Calculated properties

3C-silicon carbide, P substitutional on Si paired with an interstitial H atom, charge-state-specific ground-state geometry by DD-r2SCAN (remark: the pair may not be bound; not checked against measurements) -> lowest principal value of the elastic dipole (positive if it expands the crystal) (charge +2, Fermi level at the valence band top) -4.3 eV, middle principal value of the elastic dipole (positive if it expands the crystal) (charge +2, Fermi level at the valence band top) 0.6 eV, highest principal value of the elastic dipole (positive if it expands the crystal) (charge +2, Fermi level at the valence band top) 3.0 eV
monoclinic hafnium oxide (P2₁/c), Al substitutional on Hf paired with an interstitial Li atom, charge-state-specific ground-state geometry by hybrid DFT (HSE06) (remark: not checked against measurements) -> lowest principal value of the elastic dipole (positive if it expands the crystal) (charge 0) -13.6 eV, middle principal value of the elastic dipole (positive if it expands the crystal) (charge 0) -1.9 eV, highest principal value of the elastic dipole (positive if it expands the crystal) (charge 0) 0.0 eV